{"compound": "Y2Zn6Ga", "space_group": "No. 164", "method": "BEEF-vdW", "density of states within about 0.2 eV of the Fermi level [states/eV per atom]": 0.590}
{"compound": "Ca4As2BrI", "space_group": "No. 166", "system": "+1.5% shear strain between [11-20] and [1-100]", "method": "PBEsol", "remark": "without LO-TO splitting", "highest zone-center phonon [cm-1]": 235}
{"compound": "Ca2RhLiN", "space_group": "No. 123", "method": "LDA", "volume [Å³/atom]": 18}
{"compound": "GaAl3Sb4", "space_group": "No. 8", "method": "PET-OMAD-S (machine-learned potential)", "volume [Å³/atom]": 29}
{"compound": "Tl2SnMg2Te4", "space_group": "C2/m", "method": "HSE06", "formation energy [eV/atom]": -0.6}
{"compound": "SrCd2Sn2", "space_group": "No. 139", "method": "r2SCAN", "volume [Å³/atom]": 29}
{"compound": "CsRb2KS2", "space_group": "P-4m2", "method": "PBEsol", "hole mass (harmonic mean over directions) [m_e]": 2.205, "shear modulus (Hill average) [GPa]": 7.47, "Young's modulus (Hill average) [GPa]": 19.62, "elastic constant C11 [GPa]": 27.07, "elastic constant C12 [GPa]": 14.99, "elastic constant C13 [GPa]": 10.73}
{"compound": "SrRu2GeAs", "space_group": "I4mm", "method": "PET-OMat-S (machine-learned potential)", "bulk modulus [GPa]": 76}